{"compound": "rupture of the Si–N linkage upon HF2⁻ attack on Si(OH)3–NH2 (a molecular model of silicon nitride) in aqueous media", "system": "no additional explicit H2O molecules, 1 mol/L etchant, associative route", "method": "PBE0-D3(BJ)/SMD//B3LYP-D4", "remark": "this method missed its lab check; with so few waters the separated reactants lie too high, so the etchant seems too reactive", "Gibbs energy of the product complex relative to the separated reactants (25 °C) [kJ/mol]": -37.5}
{"compound": "InGaZnO4 quenched into the amorphous state at 3 K ps⁻¹", "system": "Zn atom (bonded to 5 O; to 4 O without the defect; 3.72 Å from the defect) at an O vacancy (charge +2; the missing O was bonded to 2 In and 1 Ga; nearest metals In at 2.0 Å, Ga at 2.1 Å, Ga at 2.5 Å, In at 2.7 Å and Ga at 3.3 Å)", "method": "r2SCAN", "remark": "not checked against measurements; a learned potential made the glass; without the cell's charged background, about 0.2 eV higher per unit of positive charge; with the core hole its sign may differ", "initial-state Zn 1s binding-energy shift (relative to its element's mean in the defect-free film) [eV]": 0.20, "initial-state Zn 1s binding-energy shift (relative to the same atom without the defect) [eV]": 0.25}
{"compound": "gaseous NbCl4(py)", "system": "name: tetrachloro(pyridine)niobium", "method": "ωB97M-V//ωB97X-D3(BJ)", "remark": "not checked against measurements", "adiabatic electron affinity [eV]": 2.30}
{"compound": "formation of H2SO4 and GeH(OH)2(OSiH3) from S(O)2(OH)(OOH) and GeH(OH)2(SiH3) in aqueous solution", "system": "undissociated species, c = 1 mol/L, pure H2O as implicit solvent only", "method": "PBE0-D3(BJ)/SMD//B3LYP-D4", "remark": "checked against only a few measurements", "Gibbs energy of reaction at 25 °C [kJ/mol]": -456.7}
{"compound": "α-quartz SiO2(0001) (9.7 geminal Si–OH per nm²) modified with HF at 1.4 nm⁻²", "system": "recoil ejection of H2O from the surface, centre-of-mass kick of 0.7655 eV on H2O away from the surface along its normal, no covalent bonding to the surface, H uppermost, 1.44 nm² cell, 0 K, single run", "method": "r2SCAN molecular dynamics", "remark": "may be off, as the trajectory didn't conserve energy well", "greatest force pulling the H2O back [eV/Å]": 0.37, "rise of the H2O at the greatest force [Å]": 0.65, "angle of its flight from the normal (as the H2O comes clear) [degrees]": 11, "kinetic energy of its lateral motion (as the H2O comes clear) [eV]": 0.01, "kinetic energy of its rotation and vibration (as the H2O comes clear) [eV]": 0.01, "kinetic energy of the slab (as the H2O comes clear) [eV]": 0.03}
{"compound": "the gas-phase dissociative ionization e⁻ + TeMe(NEt2) → Te(NEt2)⁺ + CH3 + 2 e⁻", "method": "CCSD(T)//ωB97X-D3(BJ)", "remark": "not checked against measurements; a ground state's spin is unsure", "thermochemical threshold energy at 0 K [eV]": 9.25}
{"compound": "In-Ga-Zn oxide (amorphous, 10:1:1 metal atomic ratio)", "system": "O atom (bonded to 3 In; 2.74 Å from the defect) at an O vacancy (charge +2; the missing O was bonded to 4 In; nearest metals In at 2.1 Å, In at 2.4 Å, In at 2.4 Å, In at 2.7 Å and In at 3.6 Å)", "method": "r2SCAN", "remark": "not checked against measurements; a learned potential made the glass; without the cell's charged background, about 0.2 eV higher per unit of positive charge; with the core hole its sign may differ", "initial-state O 1s binding-energy shift (relative to its element's mean in the defect-free film) [eV]": 0.16, "initial-state O 1s binding-energy shift (relative to the same atom without the defect) [eV]": 0.28}
{"compound": "gaseous Ir(CO)(NO)", "system": "name: carbonyl(nitrosyl)iridium", "method": "G0W0@ωB97X-D3(BJ)//ωB97X-D3(BJ)", "remark": "not checked against measurements", "binding energy of occupied level 7 (counted from the highest, with levels of like energy grouped) [eV]": 16.9, "binding energy of occupied level 8 (counted from the highest, with levels of like energy grouped) [eV]": 16.9, "binding energy of occupied level 9 (counted from the highest, with levels of like energy grouped) [eV]": 18.0, "binding energy of occupied level 10 (counted from the highest, with levels of like energy grouped) [eV]": 19.1, "binding energy of occupied level 11 (counted from the highest, with levels of like energy grouped) [eV]": 23.0, "binding energy of occupied level 12 (counted from the highest, with levels of like energy grouped) [eV]": 34.6}